Computed values

| Crystal | Symmetry | Case | Functional | Result |
|---|---|---|---|---|
| LuScAs2 | I41/amd | (100) facet | r2SCAN meta-GGA | work function 4.1 eV |
| NaSr3GaSbAsTe2 | P21/c | neutral missing tellurium atom (v_Te) | r2SCAN+rVV10 | change of the net moment by a vacancy 0.00 μB |